Simulation summary

compound; space group; method; result
C7H2N4O4; P21/c, #14; r2SCAN+rVV10 shifted to the HSE06 gap; "refractive index at long wavelengths 2.03; electronic permittivity 4.12; refractive index at 589 nm 2.41; birefringence at long wavelengths 0.842; birefringence at 589 nm 1.340; onset of direct absorption at 1 per μm 2.25 eV"
cascandite (CaScSi3O8(OH)); -; r2SCAN shifted to the HSE06 gap; "refractive index at long wavelengths 1.65; electronic permittivity 2.74; refractive index at 589 nm 1.67; birefringence at long wavelengths 0.037; birefringence at 589 nm 0.039; Abbe number 66"